According to r²SCAN+rVV10 with HSE06 band edges, a vertical MgBr₂/MoTe₂ heterostructure of monolayers (remark: this method failed a lab check: barrier for holes) has a barrier height for holes going from MoTe₂ to MgBr₂ of 3.03 eV.
At the r²SCAN+rVV10 level, Ba₂ZrO₄ (110)/CuInSe₂ (101) shows an interface separation energy of 1.10 J/m^2, a shortest nearest-neighbour distance across the interface of 2.08 Å and an interface dipole potential step ΔV of -1.13 eV.
At the r²SCAN+rVV10 level, Cu (110)/cubic ZrO₂ (110), lattice match 4 (remark: this method failed a lab check: work of separation) shows an interface separation energy of 1.33 J/m^2.
At the r²SCAN+rVV10 level, W (110)/trigonal boria-structured B₂O₃ (011̄1) shows a metal–substrate distance of 2.16 Å.
According to r²SCAN+rVV10 with HSE06 band edges, Sb2Te2Se on PbI2 (remark: this method failed a lab check: barrier for holes) has a barrier height for holes going from PbI₂ to Sb₂Te₂Se of -1.61 eV.
According to dielectric-dependent PBE0, amorphous Hf0.7Ca0.3O1.7 on GaN (remark: a learned potential made the glass) has a calculated insulator band gap of 6.32 eV.
According to r²SCAN+rVV10 with HSE06 band edges, a NiAl (110) contact to 1L-SnO (remark: this method failed a lab check: a barrier's change between two contacts, against spectra) has a Schottky barrier height for electrons of 1.26 eV and a Schottky barrier height for holes of 2.72 eV.
At the r²SCAN+rVV10 level, Au (100)/CaO₂ (001) (remark: this method failed a lab check: work of separation) shows an interface separation energy of 0.632 J/m^2.
At the r²SCAN+rVV10 with HSE06 band edges level, a ZnGa₂O₄ (100)/tetragonal HfO₂ (001) heterostructure shows a barrier height for holes going from ZnGa₂O₄ to HfO₂ of -0.179 eV and a barrier height for electrons going from HfO₂ to ZnGa₂O₄ of -2.06 eV.
At the r²SCAN+rVV10 level, Fm-3m Rh2P(110) on Im-3m W(110) shows an interface separation energy of 4.53 J/m^2, a shortest nearest-neighbour distance across the interface of 2.59 Å and a contact potential across the interface of -0.107 eV.
At the DFT (r2SCAN) level, Fe2Co3 (I4/mmm) shows a cell volume per atom of 11.3 Å³ per atom.
At the r²SCAN+rVV10 level, Bi₂MgO₆ (100)/SiO₂ (001) (I4̄2d) shows a shortest nearest-neighbour distance across the interface of 1.65 Å.
At the r²SCAN+rVV10 with HSE06 band edges level, the Ag (100)/RbCl (100) contact (remark: this method failed a lab check: a barrier's change between two metals on one substrate) shows a Schottky barrier height for electrons of 2.43 eV and a Schottky barrier height for holes of 3.87 eV.
At the r²SCAN+rVV10 level, MnF₂ (101)/HfSiO₄ (110) shows an interface separation energy of 1.21 J/m^2, a shortest nearest-neighbour distance across the interface of 2.00 Å and an interface dipole potential step ΔV of -0.626 eV.
According to r²SCAN+rVV10 with HSE06 band edges, a NaN₃ (011̄2)/Ba₂ZnSb₂ (110) heterostructure has a barrier height for holes going from NaN₃ to Ba₂ZnSb₂ of -3.82 eV and a barrier height for electrons going from Ba₂ZnSb₂ to NaN₃ of 0.800 eV.
At the r²SCAN+rVV10 with HSE06 band edges level, the Nb₅Si₃ (110)/tetragonal ZrO₂ (100) contact, lattice match 2 (remark: this method failed a lab check: a barrier's change between two metals on one substrate) shows a Schottky barrier height for electrons of 1.46 eV and a Schottky barrier height for holes of 4.23 eV.
At the r²SCAN+rVV10 with HSE06 band edges level, a RbPrSe₂ (101̄4)/DyCl₃ (010) heterostructure, lattice match 2 (remark: 4f levels left out) shows a barrier height for holes going from RbPrSe₂ to DyCl₃ of 3.64 eV and a barrier height for electrons going from DyCl₃ to RbPrSe₂ of 1.37 eV.
According to r²SCAN+rVV10 with HSE06 band edges, P3121 AlPO4(10-10) on P3221 SiO2(10-10) has a barrier height for holes going from AlPO₄ to SiO₂ of 0.0722 eV and a barrier height for electrons going from SiO₂ to AlPO₄ of 0.0491 eV.
According to r²SCAN+rVV10 with HSE06 band edges, a K₂O (110)/ZnTe (110) heterostructure has a barrier height for holes going from K₂O to ZnTe of -1.06 eV and a barrier height for electrons going from ZnTe to K₂O of 0.125 eV.
According to r²SCAN+rVV10, LaPd₃ (110)/Sr₂GeSe₄ (100), lattice match 2 (remark: this method failed a lab check: work of separation) has an interface separation energy of 1.43 J/m^2.
According to r²SCAN+rVV10, RbBr (100)/Ge (111) has an interface separation energy of 0.297 J/m^2, a shortest nearest-neighbour distance across the interface of 2.56 Å and an interface dipole potential step ΔV of -1.33 eV.
At the r²SCAN+rVV10 with HSE06 band edges level, the Cr₂AlC (101̄0)/CdZnTe₂ (100) [zincblende (110)] contact (remark: this method failed a lab check: a barrier's change between two metals on one substrate) shows a Schottky barrier height for electrons of 0.609 eV and a Schottky barrier height for holes of 0.920 eV.
According to r²SCAN+rVV10, Ir(001) on Sb2O3(100) (valentinite structure) has a metal–substrate distance of 2.03 Å.
At the r²SCAN+rVV10 level, Nb₄AlC₃ (0001)/Bi₂OS₂ (001) (remark: this method failed a lab check: work of separation) shows an interface separation energy of 3.08 J/m^2.
According to r²SCAN+rVV10, Ca (111)/cubic HfO₂ (111) (remark: this method failed a lab check: work of separation) has an interface separation energy of 0.937 J/m^2.
At the r²SCAN+rVV10 with HSE06 band edges level, a ZrSiO₄ (100)/Bi₂O₂Se (101) heterostructure shows a barrier height for holes going from ZrSiO₄ to Bi₂O₂Se of -4.36 eV and a barrier height for electrons going from Bi₂O₂Se to ZrSiO₄ of 1.18 eV.
At the r²SCAN+rVV10 level, a vertical PtSeTe/MoSTe heterostructure of monolayers shows an adhesion energy of 15.7 meV Å⁻², a d_int of 3.93 Å and a potential step due to the interface dipole of 0.118 eV.
According to r²SCAN+rVV10, ThP (100)/MoB₂ (101̄1) has an interface separation energy of 2.65 J/m^2, a shortest nearest-neighbour distance across the interface of 2.12 Å and a contact potential across the interface of -1.51 eV.
At the HSE06 + SOC level, the In₀.₀₆₂₅Al₀.₂₅Ga₀.₆₈₇₅As/GaAs₁₋ₓPₓ (x = 0.1875) interface, pseudomorphic on GaAs(001) shows a barrier height for electrons going from In₀.₀₆₂₅Al₀.₂₅Ga₀.₆₈₇₅As to GaAs₀.₈₁₂₅P₀.₁₈₇₅ of -0.0374 eV, a barrier height for holes going from In₀.₀₆₂₅Al₀.₂₅Ga₀.₆₈₇₅As to GaAs₀.₈₁₂₅P₀.₁₈₇₅ of -0.0508 eV, a calculated band gap of In₀.₀₆₂₅Al₀.₂₅Ga₀.₆₈₇₅As of 1.55 eV and a calculated band gap of GaAs₀.₈₁₂₅P₀.₁₈₇₅ of 1.46 eV.
At the r²SCAN+rVV10 level, Pnma TiSi(001) on R-3m LaCuO2(11-20), fit 3 shows a shortest nearest-neighbour distance across the interface of 1.93 Å and an interface dipole potential step ΔV of 1.76 eV.
At the DFT (r2SCAN) level, BaIr on amorphous HfO2 (remark: a learned potential made the glass) shows a workfunction of the detached gate metal of 2.33 eV and a work of separation with slabs frozen at the interface geometry of 2.15 J/m^2.
According to r²SCAN+rVV10 with HSE06 band edges, P-4m2 InGaP2(100) [zincblende (110)] on P4/nmm Bi2OS2(001), fit 2 has a barrier height for holes going from InGaP₂ to Bi₂OS₂ of 0.405 eV and a barrier height for electrons going from Bi₂OS₂ to InGaP₂ of 1.25 eV.